beta-lithium metagallate; r²SCAN+rVV10; density 4.25 g/cm³; energy above competing phases -75 meV/atom; cohesive energy 4.84 eV/atom [measured: density 4.17 g/cm³ (orthorhombic, single crystal)]